Computed values

Calculations on the gas-phase dissociation P(OH)(OiPr)2 → P(OiPr)2 + OH with PBE0-D3(BJ)//ωB97X-D3(BJ) (remark: not checked against measurements) yield a bond dissociation energy D_0 of 4.29 eV.
With RPBE//r2SCAN+rVV10, we obtain for the reaction NH2* + H2S → SH* + NH3 (surface group's replacement) on amorphous Si3N4 with 4.3 NH2 and 4.3 NH per nm² (in-plane supercell area of 1.16 nm²) (remark: not checked against measurements; its edge-sharing tetrahedra may be unusually reactive; one patch of a glass that a learned potential made) a net energy change from isolated reactants to isolated products of -0.08 eV.
With RPBE, we obtain for a single Al adatom at an Ta-substituted B-type step of Al(111), with every second edge atom replaced by Ta (remark: the added element's arrangement is assumed) a relative energy of the lower-edge step site (terrace = 0) of -1.069 eV.
With rev-vdW-DF2, we obtain for the reaction Co(iPr-dad)2* → Co(CH3CH(CH3)NCHCNCH(CH3)CH3)(iPr-dad)* + H* on Co/Si-terminated CoSi(100) precovered with 3.8 I per nm² (1.56 nm² cell, iPr-dad: 1,4-diisopropyl-1,4-diazabutadiene) (remark: the search may have missed a lower arrangement of the layer) a C-H bond length in the transition state (breaking bond) of 1.65 angstrom, an imaginary frequency of the transition state (magnitude, rigid slab) of 785 cm⁻¹, a Bader charge on the adsorbate in the transition state (net) of 0.29 e and a zero-point energy correction to the forward activation energy of -0.18 eV.
Calculations on interstitial N in monoclinic ZrO2 in P21/c (net spin 1 μB at charge +4 and 0 μB at charge +3, in a metastable form at charge +4) with HISS (remark: one charge is never the lowest (negative U); the host also self-traps holes; from an extrapolated curve; such barriers missed their lab check, and real ones can be far lower) yield a Marcus activation energy for hole capture by the defect in charge state +3 of 0.15 eV.
Calculations on Rh on Al's site in IrAl in Pm-3m with PBEsol on r2SCAN geometries (remark: not checked against measurements; may not be converged with the cell's size) yield a defect formation energy of dissolved Rh, chemical potentials fixed by bulk Rh and bulk Al of 2.67 eV.
With ωB97X-D3(BJ), we obtain for the transition state of the gas-phase protolysis WH2Cp2 + (CH3)3CNH2 → WH((CH3)3CNH)Cp2 + H2 (reaction path with spin multiplicity 1) a magnitude of the imaginary vibrational frequency of 543 cm⁻¹, a W–H distance for the extra bond between the two reactants of 2.50 angstrom, a Mayer bond order of the additional W–H bond between the two reactants of 0.14 and a net Hirshfeld charge on the first reactant moiety of -0.14 e.
Calculations on near-interface C_O plus H in an a-Al₂O₃/a-InGaZn₄O₇ stack (in the amorphous Al₂O₃, 0.3 Å away from interface 1) with HISS (remark: one site in one model; a metastable level in HSE06; the same calculation in HSE06 missed its lab check) yield a defect level (+2/+1) above E_V of a-InGaZn₄O₇ of 2.02 eV and a defect level (0/-1) above E_V of a-InGaZn₄O₇ of 2.24 eV.
Calculations on an O dopant on a S site next to a Se dopant on a S site in molybdenite (MoS₂) in P6₃/mmc (2H polytype, at the measured lattice, charge 0, atom: Mo with 1 O at 2.06 Å, 4 S at 2.39 to 2.41 Å and 1 Se at 2.52 Å, 2.1 Å from the defect) with DFT-r2SCAN yield a ground-state partial charge on molybdenum from Bader analysis of 1.35 e and a Δq_Bader(Mo) relative to the pristine bulk of 0.09 e.
With r2SCAN on HSE06 geometries, we obtain for a B dopant on an Al site next to interstitial N in 2H-AlN (charge +2, spin 1/2, about Cs symmetry, nucleus: N with 1 N at 1.41 Å and 3 Al at 1.94 to 2.21 Å, 1.41 Å from the atom with the most spin) a ¹⁴N quadrupole coupling constant e²qQ/h of 5.59 MHz and a net spin within the atom's Voronoi cell of 0.120 electrons.
Calculations on bromine-doped R3m InGaZnO₄ with a dopant concentration of 1.4×10²¹ cm⁻³ (2.78% of the oxygen sites) (Ga and Zn in separate layers, periodic neutral dopants, site beside 1 Ga and 3 Zn, undoped r2SCAN lattice, site symmetry m, no SOC) with DFT-r2SCAN (remark: the same calculation in HSE06 missed its lab check) yield a computed band gap change of the undoped host at the same electron concentration in a jellium background of -0.002 eV, an increase in the optical gap ΔE_g,opt (undoped host, equal electron density in jellium) of 1.355 eV, an optical effective mass m*_opt of the dopant-free host with as many extra electrons and a uniform neutralizing background of 0.465 m_e and a Drude plasma frequency of the pristine host with the same electron concentration and a uniform compensating background of 2.01 eV.
Calculations on an extra Sc atom in hydrogenated amorphous silicon nitride (SiN:H) with 20% H (mean over cells' lowest sites) with r2SCAN+rVV10 on r2SCAN geometries (remark: not checked against measurements; the glass is a bond-switching model; the guest binds to a flaw of the glass in some cells) yield a trap level E_t − E_v (+3/+1) of 0.76 eV and a trap level E_t − E_v (+1/0) of 3.00 eV.
With transition-state theory on rev-vdW-DF2//r2SCAN+rVV10, we obtain for the etch step HF(g) → F (on 1 Al) + H (on 1 O), with the surface's O-Al and O-Al parted (HF splitting its H-F bond, starting over Al and O) on amorphous Al₂O₃ slab carrying 7.2 F atoms per nm² of surface (simulation cell of 1.11 nm²) (remark: not checked against measurements; one patch of a glass that a learned potential made; the surface is metastable, as it has a lower form) a common logarithm of the rate coefficient in s⁻¹ for crossing the barrier from the adsorbed state at 25 °C of 6.4, a common logarithm of the rate coefficient in s⁻¹ for crossing the barrier from the adsorbed state at 250 °C of 9.3 and a common logarithm of the rate coefficient in s⁻¹ for crossing the barrier from the adsorbed state at 600 °C of 10.8.
Calculations on gaseous Mg(EtCp)(OH) (name: (ethylcyclopentadienyl)(hydroxo)magnesium) with CCSD(T)//ωB97X-D3(BJ) (remark: not checked against measurements; the ion is at best metastable) yield an electron affinity (adiabatic) of 0.08 eV and a vertical detachment energy of the anion of 0.70 eV.
Calculations on a substrate-free ZrO₂ film with a thickness of 6 cation layers, cut parallel to the (100) plane of the polar Pca21 crystal (Nd-doped in the outermost cation plane, 2 Zr replaced and 1 O removed per 1×2 cell of 51 Å², no adsorbates, polar axis c) with r2SCAN+rVV10 (remark: not checked against measurements; the doped film is only metastable) yield a neodymium dissolution energy (hexagonal Nd₂O₃ in, monoclinic ZrO₂ out) of -0.123 eV per Nd and a Δ(E_vac,near − E_vac,far) on doping (faces near to and far from the dopants) of -1.56 eV.
Calculations on a Si monovacancy next to H in an interstitial position in alpha-quartz SiO₂ (lowest formation energy configuration for each q) with DFT-HSE06 (remark: depends on the cell's size; the supercell may bias an open shell's anisotropy; not checked against measurements) yield a Fermi level above E_V at which the stable charge state changes between 0 and -1, for a hydrostatic volume change of -1.5% of 3.516 eV, a Fermi level above E_V at which the stable charge state changes between 0 and -1, for a hydrostatic volume change of +1.5% of 3.738 eV, a CTL (0/-1) referenced to the valence band edge, -2% in-plane biaxial strain on (001) of 3.330 eV, a (0/-1) charge transition level above the VBM at -1% strain under uniaxial stress along [100], most favorable defect orientation of 3.597 eV and a (0/-1) charge transition level above the VBM at +1% strain under uniaxial stress along [100], most favorable defect orientation of 3.697 eV.
Calculations on Cu at the Σ3 (111)[1-10] symmetric tilt grain boundary in bcc W (interstitial, 1.44 solute atoms per nm²) with PBEsol + SOC + Landauer transport (remark: the same calculation in r2SCAN missed its lab check on pure metals' clean boundaries; may not be converged) yield a solute-induced increase in specific grain boundary resistance of -0.16 fΩ m², a RA product of 1.28 fΩ m², a mean electron reflectance of 50.3 % and a Landauer conductance per unit cross-sectional area of 0.3936 ×10¹⁵ S/m².
With r2SCAN+rVV10, we obtain for the band of the Ga-O stretch of OH bonded to Ga (4 modes per cell) at the reacting site after the step O-H* + MoO2Cl2 → O-MoO2Cl* + HCl on (OH + H)/GaAs(110) at full coverage (one OH atop each surface Ga, one H atop each surface As) (in-plane cell area of 1.4 nm²) (remark: not checked against measurements; the product may have lower forms) an out-of-plane IR intensity per cell of 40 km/mol.
Calculations on Al on Ga's site next to Ca on Ga's site in wurtzite GaN in P63mc (charge +1, spin 1, about C1 symmetry, nucleus: Ga with 4 N at 1.92 to 1.96 Å, 4.05 Å from the atom with the most spin) with DD-PBE0 on HSE06 geometries (remark: the isotropic part lacks core polarization) yield an A_iso(⁶⁹Ga) of -48.3 MHz and an anisotropic part (A∥ − a_iso)/2 of the ⁶⁹Ga hyperfine interaction of 1.16 MHz.
Calculations on a Ni dopant on a Ti site in anatase TiO₂ in I4₁/amd (charge -2, spin 1, about D2d symmetry, nucleus: O with 2 Ti at 1.86 to 1.87 Å and 1 Ni at 2.09 Å, 2.09 Å from the atom with the most spin, mean of 2 alike) with r2SCAN on HSE06 geometries yield a ¹⁷O C_Q of 1.40 MHz and a net spin within the atom's Voronoi cell of 0.053 electrons.
With HSE06+rVV10 on r2SCAN+rVV10 geometries, we obtain for lone hafnium adatom on suspended monolayer 1H-WSe₂ with one oxygen dopant replacing an Se atom of the upper face (remark: not checked against measurements; the top is a crossing of two electronic states; a trap on the path costs more to leave; from below, a trap on the path costs more to leave; the highest hop lies on one face, not in the crossing) an energy barrier for penetration through the sheet from above, measured from the landing site of 2.50 eV and a through-layer migration barrier for an atom landing on the lower face, relative to its landing site of 0.28 eV.
With DD-RSH-CAM, we obtain for Mn on Ti's site in tetragonal BaTiO3 in P4mm (remark: the perfect host is probably unstable at 0 K; a further charge may be stable; this method missed its lab check) a lowest thermodynamically stable charge state of -3 e.
With r2SCAN + harmonic transition-state theory, we obtain for an O vacancy near the Al₂O₃/In-terminated InP(001) interface (1.1 Å into the amorphous Al2O3 from interface 1, the upper cation-terminated (001) face of InP against Al2O3, total charge +1, reaction: H in the O vacancy → the vacancy + H on a nearby anion) (remark: one path at one site in one model; only H's modes are counted, with one too many at the saddle; no tunnelling; not checked against measurements) a H/D KIE for the forward step at 125 °C of 0.3 and a H/D KIE for the forward step at 400 °C of 0.6.
Calculations on Si migration by the vacancy mechanism in Mo3Al in Pm-3n (starting from Si on Mo's site and a vacancy of Mo, whose lowest pair has Si moved to Al's site, rich limits set by the pure elements or spontaneous vacancies, ignoring other compounds) with PBEsol on r2SCAN geometries (remark: the same calculation in r2SCAN missed its lab check; an upper bound; diffusion in real samples may be far faster) yield a diffusion activation energy at the equilibrium vacancy concentration under Mo-rich conditions of 5.01 eV and a diffusion activation energy at the equilibrium vacancy concentration under Al-rich conditions of 4.69 eV.